{"formula": "the gas-phase ligand exchange GeH4 + SiH2I2 → GeH3I + SiH3I", "xc": "ωB97X-D3(BJ)", "first reactant's reacting Ge–H bond length [Å]": 1.53, "Mayer's bond order for the reacting germanium-hydrogen bond in the first-listed reactant": 0.96, "q_Hirshfeld(Ge) in the first reactant [e]": 0.24, "length of the reacting Si–I bond in the second reactant [Å]": 2.41, "Mayer's bond order for the reacting silicon-iodine bond in the second-listed reactant": 1.18, "Hirshfeld atomic charge q(Si) in the second reactant [e]": 0.24}